DFT results

* TaNbCN in No. 156, at 2.5 GPa: PBE density of states within about 0.2 eV of the Fermi level 0.396 states/eV per atom, mean Fermi velocity 4.563 10⁵ m/s
* CdSnO2 in No. 129: PBE+D3 density of states within about 0.2 eV of the Fermi level 0.186 states/eV per atom
* Sn2GeSi in Pmm2, +1.5% biaxial strain in the (100) plane: revPBE+D3(BJ) density of states within about 0.2 eV of the Fermi level 0.065 states/eV per atom
* FeNiTe2 in P-3m1, -3.6% biaxial strain in the (11-20) plane, other dimensions held: PBEsol density of states within about 0.2 eV of the Fermi level 0.832 states/eV per atom, mean Fermi velocity 3.388 10⁵ m/s, energy relative to the unstrained cell 44.78 meV/atom, mean in-plane stress, positive in tension -12.68 GPa